First-principles data

Task: estimate the r²SCAN result for interstitial B in Nb4N3 (I4/mmm) (most stable site, B next to 6 Nb).
Answer: nearest B–Nb separation 2.18 Å and separation of the boron atom from the closest ideal B-neighboring niobium lattice site 2.07 Å